C15 Cr<sub>2</sub>Ta
functional: BEEF-vdW
near-Fermi-level density of states (DOS, window half-width ≈ 0.2 eV): 1.041 states/eV per atom